Computed values

formula; symmetry; case; theory; remark; result; observed
rhombohedral Cl4PbSr; R-3m, rhombohedral; 1/1 superlattice; PBEsol; -; "D_calc 4.384 g/cm³; average nearest-neighbour interatomic distance 2.990 angstrom; cell parameter a 4.896 angstrom; cell parameter along the c axis 23.90 angstrom; average bond length from Sr to its 8 closest atoms 2.995 angstrom; average bond length from Pb to its 8 closest atoms 2.994 angstrom"; -
CrB-type VB; Cmcm; -; HISS; -; lowest zone-center optical phonon frequency (negative if imaginary) 256.1 cm^-1; -
orthorhombic Hg2SSe2Zn; Imm2, orthorhombic; with the lattice vectors of Cd2ZnSSe2; r2SCAN; -; "average nearest-neighbour interatomic distance 2.456 angstrom; ⟨dNN⟩ (Hg site, 4-fold coordination) 2.627 angstrom"; -
Ag2Au2TeSe; Cmm2; -; optB88-vdW; -; "hole effective mass (harmonic mean over directions) 0.347 m0; highest Γ-point phonon frequency of the simulation cell 214.6 cm^-1"; -
cubic CsLiSO4 (lithium caesium sulphate); F-43m, cubic; -; HSE06; -; calculated energy gap 7.08 eV; -
tetragonal InNaTe2; I4/mcm, tetragonal; -; M05-2X; -; calculated energy gap 3.69 eV; -
cubic CuSn2; Fm-3m, cubic; with the lattice vectors of PdSn2; PBEsol; -; resistivity ρ at 300 K 7.8 uOhm cm; -
cubic ordered InAs0.25P0.75; Pm-3m, cubic; [110] axis strained by +2%, remaining dimensions unchanged; GFN1-xTB (tight binding); without LO-TO splitting; highest-frequency Γ mode without LO–TO splitting 277 cm^-1; -
triclinic GeN8Si3Zn4; P1, triclinic; 1.5 GPa; PBE0; -; calculated energy gap 5.36 eV; -
hexagonal Al2O3 (aluminum(III) oxide); P6_3/mmc, hexagonal; 4 GPa; PBEsol; -; calculated energy gap 4.40 eV; Al2O3 (α, R-3c) at ambient pressure: band gap = 8.7 eV (single crystal)
tetragonal GeN4SiZn2; I-4, tetragonal; -; r2SCAN; -; V/N 10.8 Å³ per atom; -
SrZrF6; Cmme; -; r2SCAN; -; "average high-frequency dielectric constant 2.393; direction-averaged n(0) 1.547"; -
orthorhombic CGeSi; Imm2, orthorhombic; -; PET-OMAD-S (machine-learned potential); -; V/N 14.1 Å³ per atom; -
orthorhombic BaMgO6Pt2; Amm2, orthorhombic; -; LDA; doubtful; hole effective mass (harmonic mean over directions) 1.966 m0; -
orthorhombic NiSi3Sr2; Pmm2, orthorhombic; -; r2SCAN; -; "λe-ph 0.263; electron mean free path at 300 K 8.467 nm"; -
trigonal S2Sr3Te; P-3m1, trigonal; -; PBEsol+D3(BJ); -; heat of formation -2.13 eV/atom; -
L12 NbRh3; -; -2% equibiaxial strain in (111); HISS; -; lowest zone-center optical phonon frequency (negative if imaginary) 151.3 cm^-1; -
Lu3TaO7; C2221; -; SevenNet-l3i5 (machine-learned potential); -; V/N 12.9 Å³ per atom; -
rhombohedral AgLaSeTe; R-3m, rhombohedral; -; r²SCANh; -; calculated energy gap 2.35 eV; -
orthorhombic AlBNP; Pmm2, orthorhombic; under uniaxial strain of +1.2% in the [001] direction; HSE06; -; calculated energy gap 0.00 eV; -
CdZr2Al; P4/mmm; -; PBEsol; -; bulk modulus 102 GPa; -
zinc-blende ZnS; F-43m; -; HSE06; -; calculated energy gap 3.38 eV; band gap = 3.6 eV (β, 0 K)
orthorhombic Hg3S2Se; Imm2, orthorhombic; with the lattice vectors of Cd3S2Se; PBEsol; -; lowest zone-center optical phonon frequency (negative if imaginary) 18.98 cm^-1; -
rhombohedral AlYZn2; R-3m, rhombohedral; -; PBEsol; -; heat of formation -0.32 eV/atom; -